Simulation summary

Crystal & Case & Functional & Remark & Result \\
\hline
β-Ga₂O₃ (010), clean surface & ligand transfer O* + NbF5 → O-NbF4* + F*, which hands F to a top Ga atom (originally bonded to 3 O), in-plane supercell area: 1.37 nm2 & ωB97M-V//r2SCAN+rVV10 & not checked against measurements; the surface is metastable, as it has a lower form & E(product) − E(separated reactants) -4.45 eV \\
*NH₂N → *NHN + *H over Cu(111) & - & r2SCAN+rVV10//rev-vdW-DF2 & not checked against measurements & ΔE of reaction with adsorbates at infinite separation 0.44 eV \\
Si(100) (2×1) reconstructed surface with every dimer atom capped by one H & reaction Si-H* + Mo(PhEt)2 → Si-Mo(PhEt)(PhEt·H)* (Mo(PhEt)2 = bis(ethylbenzene)molybdenum), 1.18 nm² periodic slab model & rev-vdW-DF2//r2SCAN+rVV10 & not checked against measurements; a structure isn't fully relaxed & energy of the adsorbed products relative to the separated reactants 0.09 eV \\
decomposition of surface-bound C₂H₆ to 2 surface-bound CH₃ fragments on aluminum/cobalt-terminated CoAl(110) & - & optB88-vdW//rev-vdW-DF2 & not checked against measurements & ΔE of reaction with adsorbates at infinite separation 0.03 eV \\